Simulation summary

## (01-12)-oriented Y₄Rh₃PtSbTe₃ surface (R3m)
r²SCAN+rVV10 results
remark: may be polar
surface energy: 1.26 J/m²

## Mg₄GeS₅ (R-3m)
r²SCAN results
bulk modulus: 77 GPa

## BaZnF4 (P21/c)
r²SCAN results
formation energy: -3.38 eV per atom

## FeNiB₂ (Pmn2₁)
r²SCAN results
shear modulus: 143 GPa
Young's modulus: 359 GPa

## BeS (P6₃mc), temperature: 300
HSE06 results
lattice thermal conductivity in its best direction at 300 K by the Boltzmann equation in HSE06: 132.57 W/(m K)
mean lattice thermal conductivity with one isotope of each element at 300 K by the Boltzmann equation in HSE06: 132.99 W/(m K)
share of the heat-carrying phonons' scattering that is by four-phonon collisions at 300 K by the Boltzmann equation in HSE06: 4.6 %
free path beyond which half of the heat is carried at 300 K by the Boltzmann equation in HSE06: 205.8 nm
lattice thermal conductivity along a at 300 K by the Boltzmann equation in HSE06: 132.57 W/(m K)
lattice thermal conductivity along b at 300 K by the Boltzmann equation in HSE06: 132.57 W/(m K)

## AlS (C2/m)
r²SCAN results
bulk modulus: 17 GPa

## K4Hf2(O2)F10 (C2/m)
BSE on r²SCAN results
linear dichroism of the O K edge: 17.84 Mb
depth of the O K edge's first peak under the conduction band by the Bethe-Salpeter equation: 6.8 eV

## K₃Ni₂SbO₆ (P6₃/mcm)
r²SCAN+U results
magnetic moment: 0.00 μB per atom

## Mg₄NiO₅ (R-3m), temperature: 300
Boltzmann equation in r²SCAN+U results
remark: without scattering by spins
mean lattice thermal conductivity in r2SCAN+U at 300 K: 19.6 W/(m K)

## SnGeSe₂ (R3m)
r²SCAN+rVV10 results
shear modulus: 22 GPa
Young's modulus: 55 GPa

## In2SnTe2Se2 (P-3m1), (0001) surface
r²SCAN+rVV10 results
ionization energy: 4.61 eV

## YCoC (P42/mmc)
r²SCAN results
shear modulus: 67 GPa
Young's modulus: 173 GPa

## RuIr₂ZnGa₂Ge₂ (Pnna)
r²SCAN results
shear modulus: 86 GPa
Young's modulus: 222 GPa

## Hf₄ZrAl₃C₇ (P6₃/mmc)
r²SCAN results
density: 8.86 g/cm³
energy above competing phases: 4 meV/atom
cohesive energy: 7.15 eV/atom
states at Fermi level: 0.07 per eV per atom

## (111)-oriented Ta₄NbRe₃ surface (P4/mmm)
PBEsol results
surface energy: 3.43 J/m²

## TlNbO3 (P4mm)
G0W0 from r²SCAN (with r²SCAN's spin-orbit coupling added) results
calculated least direct gap by G0W0 with spin-orbit coupling: 3.93 eV
calculated excess of the least direct gap over the band gap by G0W0 with spin-orbit coupling: 1.28 eV

## Ba₃Fe₄O₁₂ (Im-3m)
r²SCAN results
magnetic moment: 0.83 μB per atom

## TlCu₂AsS₄ (Ama2)
HSE06 results
formation energy: -0.28 eV per atom

## (124)-oriented In₄AsP₃ surface (Amm2)
r²SCAN+rVV10 results
surface energy: 0.80 J/m²

## RuSiSe (P2₁/c)
Meep, on r²SCAN+rVV10 with the gap of HSE06 results
wire grid's extinction ratio at 365 nm: 33.6 dB
wire grid's transmittance at 365 nm: 60 %

## Be2(NH3)B2N2F4 (P1), (001) surface
r²SCAN+rVV10 results
surface energy: 0.08 J/m²

## Ba₄FeZnN₂ (P4/mmm)
r²SCAN results
width of the hyperbolic range of photon energy: 0.06 eV
chroma C*: 11
lightness L*: 69
redness a*: -3
yellowness b*: 11
least plasma energy over polarisations: 1.88 eV

## ScCrTe3 (P6322)
HSE06 results
volume: 28.0 Å³ per atom

## Ca₂W₃O₈ (Cm)
r²SCAN+U results
density: 7.69 g/cm³
energy above competing phases: 170 meV/atom

## Ti7WN8 (Fm-3m)
PBEsol results
density: 7.00 g/cm³
energy above competing phases: 36 meV/atom
states at Fermi level: 0.41 per eV per atom

## La2Co3Al9 (Cmcm)
r²SCAN results
bulk modulus: 107 GPa

## Zr₂As₃Se₇ (P2₁/m), without spin polarization
rev-vdW-DF2 results
calculated band gap: 0.00 eV

## TiTa₂S₆ (P-31m)
r²SCAN+rVV10 results
plasma frequency along a: 4.66 eV
plasma frequency along b: 4.66 eV
plasma frequency along c: 1.35 eV
highest plasma frequency of any direction: 4.66 eV

## Pt₂TiO₆ (C2/m)
r²SCAN+U results
formation energy: -1.55 eV per atom

## Bi2PTe3IBr2 (Cm)
rev-vdW-DF2 results
formation energy: -0.31 eV per atom

## Be₂GeSiN₄ (Pc)
HSE06 results
magnetic moment: 0.00 μB per atom

## CdGa₄ON₄ (P3m1), without spin polarization
r²SCAN results
formation energy: -0.72 eV per atom